Compound & Symmetry & Case & Method & Remark & Result \\
\hline
wurtzite ZnO & P63mc & Li on Zn's site next to Si on Zn's site, charge +1, Cs symmetry, local vibrational mode: the 3rd highest of 8 found about its light atoms & HSE06 at r2SCAN's lattice & its lab check passed, but had no case like this; further local modes may be missing & harmonic frequency ω 832 cm⁻¹ \\
halite-structured AlN with a cation-site Si occupancy of 8.33% and an anion-site C occupancy of 8.33% & - & fully relaxed, single Al$_{44}$Si$_{4}$C$_{4}$N$_{44}$ SQS & HSE06 on r2SCAN+rVV10 geometries & this method missed its lab check & calculated VBM–CBM gap (counting any defect levels) 4.45 eV \\
fluorinated (001) surface of monoclinic HfO$_{2}$, 7.6 bridging F per nm², with 0.9 O per nm² subsequently replaced by 2 F each & - & recoil ejection of HfF3 from the surface, HfF$_{3}$ incl. shared ligands, outward surface-normal kick, 4 Hf-O, 3 F-Hf surface bonds, Hf 2.30 Å below the top atom, 1.06 nm² cell, 0 K & RPBE on r2SCAN geometries & not checked against measurements & frozen-fragment dissociation energy for loss of neutral HfF$_{3}$ 12.69 eV \\
a-In-Ga-O (cation ratio In:Ga = 1:5) & - & Ga atom (bonded to 4 O; 3.38 Å from the defect) at an O vacancy (charge +2; the missing O was bonded to 3 Ga; nearest metals Ga at 1.4 Å, Ga at 2.2 Å, Ga at 2.4 Å, Ga at 3.4 Å and Ga at 3.5 Å) & r²SCAN & such values missed their lab check; a learned potential made the glass; the structure isn't a minimum in HSE06; includes a lasting rearrangement of the glass & C_Q (e²qQ/h) of ⁷¹Ga 15.1 MHz; asymmetry parameter η of the electric field gradient tensor 0.35 \\
SiH$_{3}$N(C(CH$_{3}$)(NCH(CH$_{3}$)$_{2}$))(CH(CH$_{3}$)$_{2}$)* on Cu(111) & - & - & optB88-vdW//rev-vdW-DF2 & the same calculation in rev-vdW-DF2 missed its lab check; a lower, chelated state may have been missed & chemisorption or physisorption energy (negative if bound) -0.89 eV; formation energy w.r.t. CH$_{4}$(g) + NH$_{3}$(g) + SiH$_{4}$(g) + H$_{2}$(g) 5.47 eV \\
Si(100)-(2×1) passivated with one Cl per dimer atom (two per dimer) & - & etch step (*Si)2(*SiCl)SiCl + Br(g) → Si-Br-Si, with the radical bridging the two atoms whose bond has parted (Br• breaking the Si-Si dimer bond), 1.18 nm² supercell & r2SCAN+rVV10 & its electronic state is in doubt; other bonds change too; without the halogen atom's spin-orbit coupling & ZPE(product) − ZPE(separated reactants) 0.03 eV \\
an extra Cu atom in amorphous HfO2 & - & charge +1, mean over cells & DD-PBE0 on r2SCAN geometries & not checked against measurements; a learned potential made the glass; a lower path may be missing & barrier for 10 Å migration out of its deepest site 2.13 eV \\
gas-phase ligand-exchange TS for WBr5 + Al(CH3)3 → W(CH3)Br4 + Al(CH3)2Br & - & on the doublet potential energy surface & ωB97X-V & - & forming Al–Br bond length 2.78 Å; Mayer's bond order for the nascent aluminum-bromine bond 0.24 \\
perovskite (CaTiO$_{3}$)_8 containing 1 Ca-site Na and 1 O-site F & - & most stable configuration found, stress-free, Pm symmetry, pseudocubic setting (a ≤ b ≤ c) & GGA-PBEsol & the same calculation in r2SCAN+rVV10 missed its lab check; the perovskite cell's tilts and polarity may come from its cation order; the cell is polar, so this may be a frozen ferroelectric's response & soft TO mode frequency for E ∥ a 79 cm⁻¹; polar soft-mode frequency ω$_{SM}$ along b 49 cm⁻¹; soft-mode frequency along the c axis 133 cm⁻¹; fraction of the a-axis ionic permittivity due to the soft mode 0.71; relative weight of the soft mode in the phonon part of the permittivity (E ∥ b) 0.17; Δε$_{soft}$/ε$_{ion}$ along c 0.20 \\
Ag-substituted C54-TiSi$_{2}$(131) (one Ti site, 2.8 Å below the Si/Ti-terminated surface) & - & lattice parameters a < b < c & rev-vdW-DF2 & - & Ag z-coordinate relative to the top atoms of the clean slab (positive towards vacuum) -2.92 Å; off-centre displacement of the silver atom 0.10 Å; distance from the silver atom to its nearest silicon neighbor 2.60 Å; partial charge on Ag from Bader analysis -0.35 e; maximum host-atom displacement 0.47 Å \\
Cl on O's site in amorphous InGaZnO4 of low density (4.75 g/cm³) & - & - & DD-PBE0 & a learned potential made the glass; not checked against measurements; the sites that gave a value needn't be typical & site-to-site standard deviation of the oxygen vacancy filling energy (from ½Cl$_{2}$, charge 0 → +1, E$_{F}$ at the conduction band minimum) 0.42 eV \\
NiSi (nickel monosilicide) & Pnma & Ag randomly substituted for Ni, Ni-site fraction 12%, overall site fraction 6.2/100 & GGA-PBEsol & - & typical nearest-neighbor distance d(Ag–Ag) 3.59 Å; typical separation of Ag from its nearest Ni neighbour 2.67 Å; typical separation of Ag from its nearest Si neighbour 2.42 Å; typical nearest-neighbor distance d(Ni–Ni) 2.65 Å; typical separation of Ni from its nearest Si neighbour 2.27 Å; typical nearest-neighbor distance d(Si–Si) 2.63 Å \\
Ge(100)-(2×1) passivated with one Br per dimer atom (two per dimer) & - & etch step (*Ge)2(*GeBr)GeBr + Cl(g) → (*Ge)2GeBrCl + *GeBr• (Cl• breaking the Ge-Ge dimer bond), 1.28 nm² supercell & RPBE//r2SCAN+rVV10 & r2SCAN+rVV10 missed its lab check on barriers; a barrierless path may exist; its electronic state is in doubt; semilocal DFT tends to lower or remove radicals' barriers & activation energy from the initial state 0.17 eV; E$_{a}$,overall (largest rise from any state to a later one) 0.19 eV \\
SiH$_{2}$I$_{2}$* dissociation into SiHI$_{2}$* and H* on Si-terminated CoSi$_{2}$(111) with 5.4 preadsorbed Co atoms per nm² & - & supercell area of 1.12 nm² & r2SCAN+rVV10//rev-vdW-DF2 & the same calculation in rev-vdW-DF2 missed its lab check on clean surfaces' barriers; may include the slab's own magnetism; an adsorbed state may be short-lived; it may split as it lands; no saddle was found on the path & energy barrier of the proposed pathway from the adsorbed reactant 0.15 eV \\
binding of the NO$_{3}$⁻ anion to [Bi(NO$_{3}$)(H$_{2}$O)$_{7}$]²⁺ yielding [Bi(NO$_{3}$)$_{2}$(H$_{2}$O)$_{4}$]⁺ + 3 H$_{2}$O in water & - & ligand, in any protonation state: nitrate & ωB97M-V/C-PCM//B3LYP-D4 with no outer waters & the same calculation in ωB97M-V/SMD missed its lab check & decadic logarithm of the complexation constant at 25 °C 5.5 \\
NiCl$_{2}$(10$\bar{1}$4) & - & ligand transfer Cl* + SiI(CH3)3 → I* + SiCl(CH3)3, which hands I to a top Ni atom (originally bonded to 5 Cl), 1.44 nm² supercell & r2SCAN+rVV10 & not checked against measurements; includes a rearrangement after desorption & product desorption energy -0.12 eV \\
reaction Rh(acac)(cod)* → Rh(cod)* + acac* on Rh(111) precovered with 11.4 Al per nm² & - & 1.57 nm² cell, acac: acetylacetonate, cod: 1,5-cyclooctadiene & harmonic transition-state theory on RPBE//rev-vdW-DF2 & the layer has a lower arrangement that the search missed; the search may have missed a lower arrangement of the layer; may be too fast, as any rise to the separated fragments isn't counted & log10 of the reactive sticking coefficient at 300 °C 0.0 \\
C (carbon) & Fd$\bar{3}$m & Be$_{\mathrm{C}}$–O$_{\mathrm{C}}$, charge -1, spin 1/2, about Cs symmetry, nucleus: C with 4 C at 1.49 to 1.55 Å, 1.49 Å from the atom with the most spin & DD-PBE0 on HSE06 geometries & - & isotropic ¹³C hyperfine coupling constant -25.5 MHz; axial component b of the carbon-13 hyperfine tensor (A∥ = a + 2b) 1.07 MHz; net spin within the atom's Voronoi cell -0.004 electrons \\
a free-standing (001) film of 6 cation layers cut from polar orthorhombic (Pca21) ZrO2 & - & polar axis c, 1×2 cell, with 2 × (OH⁻ added on the positive face and H⁺ added on the negative face), doped with 2 Ga for Zr and 1 O vacancy per 53 Å² cell, dopants in the outermost cation layer at the polarization's positive face & r2SCAN+rVV10 & this method missed its lab check; includes a lasting rearrangement of the host; the doped film is only metastable with the dopants in the middle; includes a rearrangement of a face with the dopants in the middle & energy change on moving Ga from the film's middle to the site, negative if favorable -0.688 eV per Ga \\
MgZn$_{3}$Se$_{4}$ & P$\bar{4}$3m & B$_{\mathrm{Mg}}$ center, ordered phase of the alloy & DD-RSH-CAM & a charge may not be stable; this method missed its lab check & (+1/-1) charge transition level above the VBM 3.27 eV; (+1/-1) charge transition level below the CBM 0.11 eV \\
OH-terminated α-Al$_{2}$O$_{3}$(0001) with 15.3 bridging OH nm⁻² & - & band of the O-H stretch of hydrogen-bonded OH bonded to two Al (the lower in wavenumber of 2 such; one mode per cell) at the reacting site after the step O-H* + MoOCl4 → O-MoOCl3* + HCl, 1.4 nm² surface cell & GGA-PBEsol & not checked against measurements; the product may have lower forms; rough, from few k-points & in-plane infrared intensity I$_{x}$ + I$_{y}$ per cell 530 km/mol \\
Si-N bond breaking by H2O (H$_{2}$SO$_{4}$-assisted, aqueous, Si3N4 cluster model Si(NHSiH$_{3}$)$_{2}$F-NHSiH$_{3}$) & - & 3 additional explicit water molecules, 1 M preassociated etchant, alternative associative pathway, not the lowest path found & ωB97M-V/C-PCM//B3LYP-D4 & this method missed its lab check; rough, as a constrained structure stands in for a saddle; ωB97M-V's Si-N barriers are far below those from measured etch rates & Gibbs free energy barrier at 25 °C (largest rise from the reactants or any preceding minimum) 49.5 kJ mol⁻¹ \\
clean cobalt (0001) surface & - & ordered monolayer of the phosphonic acid C12H11O3P (R-PO(OH)2 → RPO3H* + ½ H2, R = biphenyl-4-yl), molecules packed at 3.81 per nm², 2 to a cell & rev-vdW-DF2 & not checked against measurements & energy change per molecule on reaction of the gas with the uncoated surface (negative if energy is released) -2.27 eV; grafting energy per unit area from the vapour onto the ungrafted surface (negative = favourable) -8.6 eV/nm²; work function of the bare surface 5.23 eV \\
wurtzite beryllia & - & B$_{\mathrm{Be}}$ center, net spin moment: 1 μB for charge -2, 0 μB for charge -3, metastable defect configuration for charge -2 & r²SCAN & one charge is never the lowest (negative U); such energies were too low in their lab check & vertical defect-to-conduction-band transition energy, initial charge -3 3.76 eV; E$_{em}$ for hole capture at q = -3 (vertical, if radiative) 4.79 eV \\
HfO$_{2}$ (polar orthorhombic, No. 29) doped with Mg and Nb on 6.25% and 12.5% of the cation sites respectively & - & fully relaxed, single Hf$_{26}$Nb$_{4}$Mg$_{2}$O$_{64}$ SQS & r2SCAN+rVV10 & - & mean strain-clamped static permittivity, electronic plus ionic 23.2; static dielectric constant along the long a axis at fixed strain 20.5; low-frequency dielectric constant along [010], clamped cell 24.9; ε$_{cc}$(0) at fixed strain, c being the polar axis 24.0 \\
gaseous Sn(CH3)(NH2)3 & - & - & ωB97X-D3(BJ) & - & net dipole moment 1.35 D \\
bare Ir(111) surface & - & C atom (in C11H10Co2O5; bonded to O and Co, and to Ir of the surface; one of 2 alike) of the adsorbed product of the step CCTBA → CO* + C11H10Co2O5* (CCTBA dissociates at its Co-C bond), adsorbed at an areal density of 0.98/nm² & r2SCAN on r2SCAN+rVV10 geometries & the product may have lower forms & Bader effective charge of carbon in the ground state 0.86 e; final-state partial charge on C from Bader analysis, including the charge of the core hole 0.17 e; Bader electrons gained by the adsorbate upon core-hole creation (overestimates the charge transfer) 1.04; spread of the C 1s initial-state shifts across like atoms (highest minus lowest) 0.09 eV \\
homogeneous gas reaction in which Ir(CH$_{2}$CHCH$_{2}$)(CO)$_{2}$ oxidatively adds CH$_{3}$CH$_{2}$I to afford Ir(CH$_{2}$CHCH$_{2}$)(C$_{2}$H$_{5}$)I(CO)$_{2}$ & - & - & ωB97X-D3(BJ) & - & Hirshfeld charge of Ir in the first reactant 0.00 e; r(C-I) for the reacting bond of reactant 2 2.13 Å; MBO of the reacting C–I bond in reactant 2 1.03; Hirshfeld stockholder charge on the C atom where the second reactant reacts -0.08 e \\
reaction in which Br$_{2}$ in water oxidizes the indium–phosphorus bond of the InP model cluster In(OH)$_{2}$(H$_{2}$O)-PH$_{2}$ & - & 3 additional explicit water molecules, 1 M etchant, stepwise oxidation & r2SCAN-D4/SMD//B3LYP-D4 & this method missed its lab check; rough, as its top isn't a saddle; the metal has fewer neighbors than in many solids, so may react far more easily than its film; the metal may hold too few waters; ωB97M-V's barriers on metals are below measured ones & Gibbs free energy barrier at 25 °C (largest rise from the reactants or any preceding minimum) 16.2 kJ mol⁻¹; log10 of the reaction rate per bond in 1/s from the Eyring equation at 25 °C with 1 M etchant 10.0 \\
α-cristobalite SiO$_{2}$(101) with 4.9 Q³ silanols/nm² & - & C atom (in C3MnO3; bonded to O and Mn; one of 3 alike) of the adsorbed product of the step O-H* + Mn(MeCp)(CO)3 → O-Mn(CO)3* + MeCpH, adsorbed at an areal density of 0.61/nm² & r2SCAN+rVV10 & the product may have lower forms & bonded C–O distance 1.15 Å; bonded C–Mn distance 1.76 Å; height along the surface normal, measured from the adsorbate-free slab's topmost heavy atom 1.1 Å \\
RhAl & Pm-3m & randomly placed Ni atoms on Rh sites, 11.8 per 100 lattice sites, or 24% of the Rh sites & LDA on PBEsol geometries & - & g(E$_{F}$), electronic density of states per atom at the Fermi level 0.45 states/(eV atom) \\
zinc-blende ZnSe & F-43m & interstitial Se, in its lowest form at each charge & r²SCAN & not checked against measurements & lowest principal elastic dipole moment at charge +1 and E$_{F}$ = E$_{v}$ (positive sign: defect expands the lattice) 10.5 eV; middle eigenvalue of the elastic dipole tensor, charge state +1, E$_{F}$ at the valence band maximum (positive for lattice expansion) 14.2 eV; elastic dipole tensor, max. principal value (q = +1, E$_{F}$ at VBM, > 0 for expansion) 15.8 eV \\